At the PBE level, Ba$_{3}$FeO$_{5}$ (space group #140) shows a formation energy per atom of -2.24 eV atom⁻¹.

At the PBE level, Nb$_{4}$B$_{3}$C$_{2}$ (space group #63) shows a formation energy per atom of -0.70 eV atom⁻¹.

At the r2SCAN level, Cs$_{2}$CrI$_{4}$ (space group #123) shows a formation energy per atom of -1.27 eV atom⁻¹.

According to r2SCAN+rVV10, CsNb3S6 (space group P-62m) has a formation energy per atom of -1.41 eV atom⁻¹.